{"compound": "β-ZrF4(-111) surface", "system": "reaction Zr* + 4 F* + 2 SiI4(g) → Zr vacancy + ZrF2I2(g) + 2 SiFI3(g) at a top Zr atom (originally bonded to 6 F), in-plane supercell area: 1.80 nm2", "method": "ωB97M-V//r²SCAN+rVV10", "remark": "r2SCAN+rVV10 missed its lab check on which materials etch", "net reaction energy per atom removed [eV]": 2.30}
{"compound": "fluorine-terminated m-HfO2(-111) with a F surface density of 18.3 nm⁻²", "system": "reaction Hf* + 4 F* + 2 N2H4(g) → Hf vacancy + HfF4(N2H4)2(g) at a top Hf atom (originally bonded to 6 F; already out on the surface, 6.3 Å from its lattice site), 1.31 nm² supercell with the surface rebuilt", "method": "RPBE//r²SCAN+rVV10", "remark": "not checked against measurements; the surface has many rebuilt forms, and lower ones may exist; the surface is metastable, as it has a lower form", "net reaction energy per atom removed [eV]": -0.42}
{"compound": "(101) ZnF2 surface", "system": "reaction Zn* + 2 F* + 2 SiCl4(g) → Zn vacancy + ZnCl2(g) + 2 SiFCl3(g) at a top Zn atom (originally bonded to 5 F), in-plane supercell area: 1.32 nm2", "method": "HSE06-D3(BJ)//r²SCAN+rVV10", "remark": "r2SCAN+rVV10 missed its lab check on which materials etch", "net reaction energy per atom removed [eV]": 1.17}
{"compound": "six-coordinate site of α-AlF3(01-12)", "system": "reaction Al* + 3 F* + HBr(g) → Al vacancy + AlF2Br(g) + HF(g) at a top Al atom (originally bonded to 6 F), in-plane supercell area: 1.92 nm2", "method": "HSE06-D3(BJ)//r²SCAN+rVV10", "remark": "r2SCAN+rVV10 missed its lab check on which materials etch", "net reaction energy per atom removed [eV]": 5.44}
{"compound": "bulk NiF2", "space_group": "P42/mnm", "system": "etch reaction NiF2(s) + C2H6(g) → NiF(C2H5)(g) + HF(g)", "method": "HSE06-D3(BJ)//r²SCAN+rVV10", "remark": "only r2SCAN+rVV10 has a lab check's verdict; another spin state is close in energy", "net reaction energy per atom removed [eV]": 4.70}
{"compound": "LaCl3 (bulk)", "space_group": "P63/m", "system": "etch reaction LaCl3(s) + 2 CH3COOH(g) → LaCl(CH3COO)2(g) + 2 HCl(g)", "method": "ωB97M-V//r²SCAN+rVV10", "remark": "only r2SCAN+rVV10 has a lab check's verdict", "net reaction energy per atom removed [eV]": 3.28}
{"compound": "SnF4(001)", "system": "reaction Sn* + 4 F* + 3 CH3COOH(g) → Sn vacancy + SnF(CH3COO)3(g) + 3 HF(g) at a top Sn atom (originally bonded to 6 F), 1.65 nm² cell", "method": "HSE06-D3(BJ)//r²SCAN+rVV10", "remark": "r2SCAN+rVV10 missed its lab check on which materials etch", "net reaction energy per atom removed [eV]": 3.42}
{"compound": "(-111) HfF4 surface", "system": "reaction Hf* + 4 F* + 3 Sn(acac)2(g) → Hf vacancy + HfF(acac)3(g) + 3 SnF(acac)(g) at a top Hf atom (originally bonded to 6 F), in-plane supercell area: 1.78 nm2", "method": "ωB97M-V//r²SCAN+rVV10", "remark": "r2SCAN+rVV10 missed its lab check on which materials etch", "net reaction energy per atom removed [eV]": 1.95}
{"compound": "HfF4 (100) with one HfF4 unit added", "system": "reaction Hf* + 4 F* + CO(g) → HfF4(CO)(g) at the added Hf atom (originally bonded to 6 F), in-plane supercell area: 1.52 nm2", "method": "r²SCAN+rVV10", "remark": "not checked against measurements", "net reaction energy per atom removed [eV]": 1.75}
{"compound": "(111) SrF2 surface", "system": "reaction Sr* + 2 F* + 2 C2H6(g) → Sr vacancy + Sr(C2H5)2(g) + 2 HF(g) at a top Sr atom (originally bonded to 7 F), in-plane supercell area: 1.29 nm2", "method": "rev-vdW-DF2//r²SCAN+rVV10", "remark": "r2SCAN+rVV10 missed its lab check on which materials etch", "net reaction energy per atom removed [eV]": 11.89}
{"compound": "β-PbF2(111) surface", "system": "reaction Pb* + 2 F* + C2H6(g) → Pb vacancy + PbF(C2H5)(g) + HF(g) at a top Pb atom (originally bonded to 7 F), in-plane supercell area: 1.35 nm2", "method": "ωB97M-V//r²SCAN+rVV10", "remark": "r2SCAN+rVV10 missed its lab check on which materials etch; may include a rearrangement of the surface; the vacancy's form may be peculiar to r2SCAN+rVV10", "net reaction energy per atom removed [eV]": 4.45}
{"compound": "fluorinated α-Al2O3 (0001) surface with an F coverage of 10.2 nm⁻²", "system": "reaction Al* + 3 F* + CH3OH(g) → Al vacancy + AlF2(OCH3)(g) + HF(g) at a top Al atom (originally bonded to 3 F and 3 O), 1.37 nm² supercell with the surface rebuilt", "method": "rev-vdW-DF2//r²SCAN+rVV10", "remark": "r2SCAN+rVV10 missed its lab check on which materials etch; the surface has many rebuilt forms, and lower ones may exist", "net reaction energy per atom removed [eV]": 4.54}
{"compound": "(111) CdF2 surface", "system": "reaction Cd* + 2 F* + 2 Ga(NMe2)3(g) → Cd vacancy + Cd(NMe2)2(g) + 2 GaF(NMe2)2(g) at a top Cd atom (originally bonded to 7 F), in-plane supercell area: 1.50 nm2", "method": "ωB97M-V//r²SCAN+rVV10", "remark": "r2SCAN+rVV10 missed its lab check on which materials etch", "net reaction energy per atom removed [eV]": 4.69}
{"compound": "(110) CuCl surface", "system": "reaction Cu* + Cl* + H2O(g) → Cu vacancy + Cu(OH)(g) + HCl(g) at a top Cu atom (originally bonded to 3 Cl), in-plane supercell area: 1.60 nm2", "method": "RPBE//r²SCAN+rVV10", "remark": "r2SCAN+rVV10 missed its lab check on which materials etch; the whole slab distorted, so it may not be the real surface", "net reaction energy per atom removed [eV]": 2.76}
{"compound": "sixfold-coordinated site on GaF3(01-12)", "system": "reaction Ga* + 3 F* + 2 HNMe2(g) → Ga vacancy + GaF(NMe2)2(g) + 2 HF(g) at a top Ga atom (originally bonded to 6 F), in-plane supercell area: 2.01 nm2", "method": "ωB97M-V//r²SCAN+rVV10", "remark": "r2SCAN+rVV10 missed its lab check on which materials etch", "net reaction energy per atom removed [eV]": 5.11}